First-principles data

tetragonal NiPt2Ti (No. 139) by HSE06 -> calculated Eg 0.00 eV
orthorhombic MgCs2I3Cl (No. 71) by PET-MAD-S 1.6 (machine-learned potential) -> Voigt–Reuss–Hill shear modulus 8.91 GPa, Young's modulus E in the Hill approximation 22.36 GPa, Hill-averaged Poisson ratio 0.255, polycrystalline longitudinal elastic wave velocity vl 2.598 km s⁻¹, transverse wave speed cT in a polycrystalline solid 1.490 km s⁻¹, Debye temperature from elastic constants 142.0 K